First-principles data

## freestanding (10-10)-oriented film of wurtzite ZnO (P63mc, 6 cation layers thick), 2×1 cell, bare, doped with 1 Be for Zn per 34 Å² cell, dopants in the middle layers
r2SCAN+rVV10 results
remark: not checked against measurements
solution energy (taking up wurtzite BeO and giving off wurtzite ZnO): 0.469 eV per Be
magnitude of the change in the vacuum-level step ΔE_vac due to doping: 0.08 eV

## free-standing ZrO2 slab (parent phase: polar orthorhombic Pca21, orientation: (001), cation layers: 6), polar axis c, 1×2 cell, with 2 × (OH⁻ added on the positive face and H⁺ added on the negative face), doped with 1 Be for Zr and 1 O vacancy per 53 Å² cell, dopants in the outermost cation layer at the polarization's negative face
r2SCAN on r2SCAN+rVV10 geometries results
remark: not checked against measurements
dopant solution energy per Be atom, wurtzite BeO consumed and monoclinic ZrO2 released: 0.125 eV per Be